a (001)-oriented tetragonal As1 Sc2 surface [P4/nmm] (14.8 Å film) was studied in PET-OMAD-S (machine-learned potential), where its E_surf equals 0.95 J m⁻².
trigonal In1 Pt2 S3 [P-3m1] was studied in rSCAN, where its near-Fermi-level density of states (DOS, window half-width ≈ 0.4 eV) equals 0.293 states/eV per atom.
Within GGA-PBEsol, a (100)-oriented tetragonal Np1 O1 Se1 surface [P4/nmm] (3.8 Å film) (remark: doubtful) is found to have a WF of 4.84 eV.
monoclinic ordered Sn0.5Si0.5 [P21] was studied in HSE, where its volume per atom equals 24.1 A^3/atom.
tetragonal Mo3 Ta2 V1 [P4/mmm] was studied in GGA-PBEsol, where its elastic stiffness coefficient c33 equals 403.9 GPa, its elastic stiffness coefficient c44 equals 52.60 GPa, its polycrystalline Poisson's ratio ν (Hill average) equals 0.363, its vL (polycrystal) equals 5.241 km/s, its transverse acoustic velocity vT in polycrystalline form equals 2.429 km/s and its Debye temperature ΘD from the average sound velocity equals 326.2 K.
Within GGA-PBEsol, a neutral Ge-on-Si antisite (site 5 of 7) in monoclinic C7 Ge1 Si7 Sn1 [Cm] (48-atom cell) is found to have a near-Fermi-level density of states (DOS, window half-width ≈ 0.4 eV) of 0.082 states/eV per atom.
rhombohedral Cu3 Si2 [R-3m] was studied in vdW-DF-C09 (remark: doubtful: it includes the strain energy of another functional's geometry), where its ΔEf equals 0.06 eV per atom.
monoclinic Mg1 O4 Sn1 Zn2 [Cm] was studied in HSE, where its computed maximum gap around the Fermi energy equals 2.343 eV and its computed energy gap between occupied and unoccupied states equals 2.343 eV.
a (010)-oriented orthorhombic Al2 As3 B1 surface [Imm2] (11.4 Å film) was studied in PBEsol+D3(BJ), where its ionisation energy equals 4.62 eV.
Within BLYP, a Pt atom occupying a Ni lattice site in Heusler LiNi2Ge (1 in 16) (remark: doubtful: it includes the strain energy of another functional's geometry) is found to have a substitution energy of -0.34 eV.
rhombohedral P1 S1 Y1 Zn1 [R-3m] was studied in r2SCAN+D3(BJ), where its hole eff. mass (directional harmonic avg.) equals 0.406 m0.
Within PBEsol+DMFT, a (0001)-cut slab of Ni3 Rh2 (about 10 Å thick ({111} on the underlying cubic axes), with Cu for the outermost Ni) is found to have a largest long-lived d-shell local moment in the paramagnetic state of 0.309 Bohr magnetons, a max. d-shell μ_inst of 1.261 Bohr magnetons and a quasiparticle mass renormalization of 1.472.
A Ga atom occupying a Ge lattice site in CaGeO3 perovskite [Pnma] (1 in 8) was studied in HSE, where its computed maximum gap around the Fermi energy equals 4.092 eV.
Within vdW-DF2, a (11-20)-oriented trigonal Co1 La1 O6 Po1 surface [P312] (10.4 Å film) is found to have an ionisation energy of 5.91 eV.
a (010)-oriented orthorhombic Rh5 Ru1 Y6 surface [Cmmm] (14.3 Å film) was studied in GGA-PBEsol, where its computed energy band gap equals 0.00 eV.
The (110) surface of Y4HfRh5 [P4/mmm] (4.7 Å film) was studied in MACE-MPA-0 (machine-learned potential), where its E_surf equals 1.08 J m⁻².
Within r²SCAN, Co3Cu4 [I4mm] is found to have a near-Fermi-level density of states (DOS, window half-width ≈ 0.2 eV) of 0.583 states/eV per atom, a spin polarization around the Fermi energy of -55.09 % and a highest spin moment of any atom of 1.958 Bohr magnetons.
Within PET-MAD-S 1.6 (machine-learned potential), Sn substituting for In in Ag5In [R3m] (1 in 4) is found to have a substitution energy of 0.40 eV.
A Co atom occupying a Hg lattice site in wurtzite-stannite Cu2HgSiS4 (1 in 4) was studied in PBEsol+DMFT, where its largest long-lived d-shell local moment in the paramagnetic state equals 2.855 Bohr magnetons and its max. d-shell μ_inst equals 2.892 Bohr magnetons.
Within MACE-MPA-0 (machine-learned potential), a Si atom occupying a Sb lattice site in hexagonal Ca3 N1 Sb1 [P63/mmc] (1 in 6) is found to have a substitution energy of 2.45 eV.
Ga substituting for Al (site 4 of 4) in Pt3Ni4Al7 [P4/mmm] (14.3% Ga) was studied in BLYP, where its near-Fermi-level density of states (DOS, window half-width ≈ 0.4 eV) equals 0.399 states/eV per atom.
Within r²SCAN, a (11-20)-oriented rhombohedral Co2 Ni4 Pd1 surface [R3m] (6.3 Å film) (remark: doubtful: it includes the strain energy of another functional's geometry) is found to have an E_surf of 2.10 J m⁻².
Within HSE12s, a (001)-oriented monoclinic Cu2 Na2 S4 Zr1 surface [C2/m] (13.0 Å film) is found to have an electron affinity χ of 2.36 eV.
Within TASK, a (11-20)-oriented rhombohedral Al1 H1 Rb1 Sb1 surface [R3m] (4.4 Å film) is found to have a computed energy band gap of 2.59 eV.